Mn3NiN (P4/mmm) by r²SCAN => magnetization M 1.01 μB per atom
intermetallic Gd2Rh3Ga (R-3m, No. 166) by r²SCAN => magnetization M 2.37 μB per atom
scandium titanium sulfide (ScTi3S6) (P1, No. 1) by GGA-PBE => magnetization M 0.00 μB per atom
calcium metagermanate perovskite (Pnma, No. 62) by HSE => magnetization M 0.00 μB per atom
MoClF2 (I41/amd, No. 141) by r2SCAN+U => magnetization M 0.00 μB per atom
lithium nickel indium fluoride (LiNiInF6) (P321, No. 150) by r2SCAN+U (remark: the magnetic order is undecided) => magnetization M 0.07 μB per atom
lithium barium silicide (Li2BaSi) (Pmmn, No. 59) by r²SCAN => magnetization M 0.00 μB per atom
potassium tetrachlorochromate(II) (K2CrCl4) (Cmce, No. 64) by r2SCAN+U (remark: the magnetic order is undecided) => magnetization M 0.57 μB per atom